Calculated properties

Ta (Im-3m), diffusion of interstitial Pd / PBEsol on r²SCAN geometries (remark: the same calculation in r2SCAN missed its lab check) / energy of the highest saddle above the substitutional guest 4.51 eV
Hf (P63/mmc), diffusion of interstitial Be / r2SCAN (remark: this method missed its lab check) / energy of the highest saddle above the substitutional guest 1.72 eV